Computed values

When the (Y_Al–Zr_Al) defect complex in alpha-alumina (space group R-3c) (charge -1, spin 1, about C1 symmetry, nucleus: Zr with 6 O at 2.09 to 2.22 Å, part of the defect and with the most spin) is calculated with HSE06 hybrid DFT (remark: hardly checked against measurements for such a metal; much of the isotropic part may be the PAW potential's error; the isotropic part is numerically unsure by about 3 MHz; the orbital term is left out, and may be large; the isotropic part lacks core polarization), the isotropic ⁹¹Zr hyperfine coupling a is 63.4 MHz.
When Tm-doped, O-deficient tetragonal HfO2 (P42/nmc) with Tm on 6.25% of cation sites and compensating vacancies on 1.56% of O sites (zero stress, one Hf30Tm2O63 special quasirandom structure (SQS)) is calculated with r²SCAN+rVV10, the effective coordination number of Tm is 7.7, the mean bond length of Tm is 2.297 Å, the effective coordination number of Hf is 6.7, the mean bond length of Hf is 2.142 Å, the effective coordination number of O is 3.4 and the mean bond length of O is 2.150 Å.
When lanthanum substituting for aluminum near the interface of amorphous Al2O3 on amorphous InGa3Zn2O8 (at a depth of 0.4 Å in amorphous InGa3Zn2O8 from interface 1, 5-fold coordinated by O) is calculated with r2SCAN meta-GGA (remark: one site in one model; shallow levels aren't counted; includes a wider rearrangement of the stack), the stable charge with the Fermi level at the VBM of amorphous InGa3Zn2O8 is 2 e and the stable charge with the Fermi level at the CBM of amorphous InGa3Zn2O8 is 0.00 e.
We ran RPBE//rev-vdW-DF2 on Si2H6* + F* → SiH3SiH2* + HF* over the Mo/Si-terminated (110) face of tetragonal MoSi2 (remark: an adsorbate has partly split) and found that its activation barrier from the separately adsorbed reactants is 1.12 eV.
When Na on Mg's site next to Na on Mg's site in MgO (space group Fm-3m) (in its lowest form at each charge) is calculated with HSE06 hybrid DFT (remark: the supercell may bias an open shell's anisotropy; not checked against measurements), the transition level above the valence band top at a hydrostatic volume change of -1.5% (0/-1) is 0.544 eV, the transition level above the valence band top at a hydrostatic volume change of +1.5% (0/-1) is 0.551 eV, the transition level above the valence band top at -2% biaxial strain in the (001) plane in the most favourable orientation (0/-1) is 0.501 eV, the transition level above the valence band top at +2% biaxial strain in the (001) plane in the most favourable orientation (0/-1) is 0.532 eV, the transition level above the valence band top at -1% strain under uniaxial stress along [110] in the most favourable orientation (0/-1) is 0.547 eV and the transition level above the valence band top at +1% strain under uniaxial stress along [110] in the most favourable orientation (0/-1) is 0.528 eV.
We ran HSE06 hybrid DFT on the Os_Ti defect in rutile titanium dioxide (space group P42/mnm) (charge +2, spin 1, about C2h symmetry, nucleus: O with 1 Os at 1.87 Å and 2 Ti at 2.09 to 2.10 Å, 1.87 Å from the atom with the most spin, mean of 2 alike) and found that its principal ¹⁷O hyperfine value (smallest in size) is 4.93 MHz, its principal ¹⁷O hyperfine value (middle in size) is 8.91 MHz, its principal ¹⁷O hyperfine value (largest in size) is -17.7 MHz and its core-polarization part of the isotropic ¹⁷O hyperfine coupling is 4.31 MHz.
We ran r2SCAN meta-GGA on decohesion at a (10-10) layer of cadmium atoms substituting for aluminum in aluminum nitride (AlN) (space group P63mc) (wurtzite (B4), planar density of Cd: 1.62 at./nm² (1 per 4 planar primitive cells), electrically neutral cell, cut through the 1.79 Å interlayer gap, termination: Al and N on both sides, Cd in the crystal, pre-cleavage) and found that its Bader charge of Cd is 0.99 e, its shortest Cd-N distance is 2.139 Å, its magnetic moment of Cd is 0.07 μB and its expansion normal to the sheet is 0.10 Å.
We ran rev-vdW-DF2 on CH3C(O)2CHC(CH3)O/Rh(100) and found that its net Bader charge on the adsorbate is -1.21 e, its work function change on adsorption (one adsorbate per 1.16 nm²) is -0.64 eV and its highest harmonic wavenumber of the adsorbate is 3038 cm-1.
We ran r²SCAN+rVV10 on the reaction OH(surface) + HBr(g) → Br(surface) + H2O(g) on hydroxylated monoclinic HfO2(001), with 7.6 bridging OH per nm², after replacing 1.9 OH per nm² by Br (1.05 nm² cell) (remark: not checked against measurements) and found that its mean reaction energy (from zero up to this coverage) is -0.03 eV and its mean reaction energy (from 0.9 per nm² up to this coverage) is -0.05 eV.
We ran r2SCAN meta-GGA on an O atom (of a hydroxyl; neighbours Ga at 1.88 Å (which has 5 O), Ga at 2.09 Å (5 O); H at 0.990 Å; 0.99 Å from the defect) at interstitial H (charge -1; as a hydroxyl; nearest metals Zn at 2.3 Å, Ga at 2.3 Å, Ga at 2.4 Å, Ga at 2.7 Å and Ga at 3.0 Å) in non-crystalline Ga-Zn oxide of metal composition Ga:Zn = 5:1 (remark: not checked against measurements; a learned potential made the glass; metals trap two of the electrons; includes a lasting rearrangement of the glass; without the cell's charged background, about 0.2 eV higher per unit of positive charge; with the core hole its sign may differ) and found that its initial-state O 1s binding-energy shift (relative to its element's mean in the defect-free film) is 0.86 eV and its initial-state O 1s binding-energy shift (relative to the same atom without the defect) is 0.98 eV.
When the reaction HCOOH* → HCOO* + H* on Ru(10-15) precovered with 8.9 O per nm² (1.35 nm² cell) is calculated with harmonic transition-state theory on r²SCAN+rVV10//rev-vdW-DF2 (remark: the same calculation in rev-vdW-DF2 missed its lab check on clean surfaces' barriers; the layer rearranges into a higher form than its reference, and a lower one may exist; the search may have missed a lower arrangement of the layer; any barrier to entering the layer is left out), the log10 of the reaction probability per collision from the gas (300 °C, if the layer doesn't block it) is -1.0.
We ran r²SCAN+rVV10//rev-vdW-DF2 on Ir(CH3C(O)CHC(CH2)O)(acac)2 adsorbed on Ir(100) (acac: acetylacetonate) (remark: the same calculation in rev-vdW-DF2 missed its lab check) and found that its formation energy (against Ir(s), CH4(g), H2O(g) and H2(g)) is 14.13 eV.
When the reaction Ni(CH2CHCH2)(Cp)* → Ni(cyclo[CCHCHCHCH])(CH2CHCH2)* + H* on Al-terminated NiAl(100) is calculated with harmonic transition-state theory on rev-vdW-DF2 (remark: this method missed its lab check on barriers; an adsorbate's ring lies on the surface, and has nearly left its metal), the log10 of the backward rate constant in s⁻¹ (300 °C, per site at unit coverages) is -2.1.
We ran ωB97M-V/SMD//B3LYP-D4 on the aqueous cleavage of the Si-Ge bond of SiH(GeH3)(OH)-GeH3 (a cluster model of SiGe) by F⁻ with NH4⁺ (3 further explicit waters, etchant at 1 mol/L, its parts already together, associative path) (remark: this method missed its lab check) and found that its Gibbs energy of the reactant complex relative to the separated reactants (25 °C) is 18.2 kJ/mol, its Gibbs energy of the first intermediate relative to the separated reactants (adduct, 25 °C) is 29.6 kJ/mol, its Gibbs energy of the second transition state relative to the separated reactants (Si-Ge breaks, 25 °C) is 40.5 kJ/mol, its Gibbs energy of the second intermediate relative to the separated reactants (with the bond broken and a new group on the center, 25 °C) is 28.6 kJ/mol, its Gibbs energy of the third transition state relative to the separated reactants (H transfer, 25 °C) is 32.1 kJ/mol and its Gibbs energy of the product complex relative to the separated reactants (25 °C) is -58.3 kJ/mol.
We ran GGA-PBEsol on an α-In2Se3-type monolayer of In2S2Se (S-In-Se-In-S from the bottom) (in a form that is polar, but stacked as AbBaC, on its own relaxed lattice) (remark: not checked against measurements) and found that its energy relative to the polar form is 4.48 meV per 5-atom cell.
We ran r²SCAN+rVV10 on the reaction Si-O + CH3OH → Si-OCH3 + H-O of one molecule with one Si-O bond in SiOCN glass (H atomic fraction 11%, model stoichiometry Si40O40N18C10H14) (product of attack on Si bonded to 2 O and 2 N at one representative 1.62 Å bond, displacing O bonded to 2 Si at 130° to that bond) (remark: the glass is a bond-switching model) and found that its distance from the attacked Si to the leaving O is 2.22 Å, its distance from the attacked Si to the molecule's O is 1.65 Å, its distance from the molecule's O to the transferred H is 3.19 Å and its distance from the leaving O to the transferred H is 0.97 Å.
When the homogeneous gas-phase silylation step Co(CH2CHCH2)(CO)3 + Si2Cl6 → Co(SiCl3)(CO)3 + SiCl3CH2CHCH2 is calculated with ωB97M-V//ωB97X-D3(BJ) (remark: not checked against measurements; an atom bridges the metal and another atom in the product), the reaction enthalpy at 298 K is -11.1 kJ/mol, the Gibbs energy of reaction at 100 °C and 1 bar is -21.9 kJ/mol, the Gibbs energy of reaction at 200 °C and 1 bar is -24.9 kJ/mol, the Gibbs energy of reaction at 300 °C and 1 bar is -27.8 kJ/mol and the Gibbs energy of reaction at 400 °C and 1 bar is -30.7 kJ/mol.
We ran r2SCAN meta-GGA on Te on Si's site near the interface of pseudomorphic Si0.75Ge0.25 on Si(001) (2.1 Å into the Si0.75Ge0.25 from interface 1, at a site bonded to 4 Si) (remark: one site in one model; includes a wider rearrangement of the stack; the same calculation in HSE06 missed its lab check) and found that its transition level above valence band of Si0.75Ge0.25 (+2/+1) is 0.22 eV and its transition level above valence band of Si0.75Ge0.25 (+1/0) is 0.43 eV.
We ran r²SCAN+rVV10 on a lone Fe adatom at a step of W(110) whose edge runs along a close-packed row (remark: the slab's magnetism may be an artefact) and found that its distance to the nearest W atom (at the step's foot) is 2.43 Å, its Bader charge (at the step's foot) is 0.04 e and its magnitude of its Hirshfeld spin moment (at the step's foot) is 3.07 μB.
We ran r²SCAN + T-matrix and Boltzmann transport on the As_O defect in rutile tin dioxide (space group P42/mnm) (charge state +5, off-site As (interstitial–vacancy-like), free-carrier scattering neglected, defect concentration 1×10²⁰ cm⁻³, directionally averaged) (remark: this method missed its lab check on dopants that give free carriers; the defect's scattering is probably a little low; its structure depends on the supercell's size) and found that its reduction of the lattice thermal conductivity at 300 K is 58 % and its added thermal resistivity at 300 K is 29 m K/kW.
When the reactant complex of the gas-phase protolysis Co(EtCp)2 + HCOOH → Co(EtCp)(HCOO) + EtCpH (doublet; EtCpH: 1-ethylcyclopentadiene) is calculated with PW6B95-D3(BJ)//ωB97X-D3(BJ) (remark: not checked against measurements), the enthalpy at 298 K relative to the separated reactants is -23.2 kJ/mol.
We ran PBE0-D3(BJ)//ωB97X-D3(BJ) on the protonolysis reaction WOF4(g) + PH3(g) → WO(PH2)F3(g) + HF(g) (remark: the same calculation in ωB97M-V missed its lab check on transition metals' reaction enthalpies) and found that its reaction enthalpy at 298 K is 93.7 kJ/mol.
When Zr on Al's site in IrAl (space group Pm-3m) is calculated with RPBE on r²SCAN geometries (remark: not checked against measurements; a structure wasn't relaxed in its final electronic state), the solution energy (against bulk Zr and bulk Al) is 0.83 eV.
We ran rev-vdW-DF2//r²SCAN+rVV10 on the etch step CHF3(g) → CF2 (near the surface, with no covalent bond to it) + F (on 2 Zr) + H (on 1 O) (CHF3 breaking its C-F bond) on bare monoclinic ZrO2(001) (1.07 nm² cell) (remark: not checked against measurements; other bonds change too; the surface is metastable, as it has a lower form) and found that its activation barrier (from the adsorbed state) is 0.71 eV, its transition-state energy (relative to the separated reactants) is 0.25 eV, its reverse barrier is 0.44 eV and its overall barrier (largest rise from any state to a later one) is 0.71 eV.